Simulation summary

- P solute at the Σ11 (332)/[1-10] symmetrical tilt grain boundary of bcc Mo, Γ = 1/0.93 atoms/nm²: RPBE (remark: the same calculation in r2SCAN missed its lab check) segregation energy from a substitutional site in bulk Mo (negative if bound) (most stable site) -1.32 eV